Simulation summary

Task: estimate the HISS result for N substituting for Si near the interface between SiO2 and Si(001) (2.9 Å into the Si from interface 2, at a site bonded to 4 Si) (remark: one site in one model; the same calculation in HSE06 missed its lab check).
Answer: thermodynamic transition level ε(+1/0) relative to the Si valence band maximum 0.23 eV and thermodynamic transition level ε(0/-1) relative to the Si valence band maximum 1.19 eV

Task: estimate the hybrid DFT (HSE06) result for an O vacancy near the interface of HfO2 on Si(001) (2.7 Å into the amorphous HfO2 from interface 1, the upper (001) face of Si against HfO2) (remark: one site in one model; one charge is only metastable; a nearby site is lower; a lower state of another sort isn't counted; a lower structure may be missing; this method missed its lab check).
Answer: thermodynamic transition level ε(+2/+1) relative to the Si valence band maximum 1.63 eV and thermodynamic transition level ε(+2/0) relative to the Si valence band maximum 1.46 eV

Q: What does DFT (r2SCAN) give for P replacing the dangling-bond Si (backed by two Si and one O) near HfSiO4 on Si(001) (0.7 Å into the Si from interface 1, the upper (001) face of Si against HfSiO4) (remark: one site in one model; one charge is only metastable; the same calculation in HSE06 missed its lab check)?
A: The thermodynamic transition level ε(0/-1) relative to the Si valence band maximum is 1.33 eV, the thermodynamic transition level ε(0/-2) relative to the Si valence band maximum is 1.12 eV and the thermodynamic transition level ε(-1/-2) relative to the Si valence band maximum is 0.91 eV.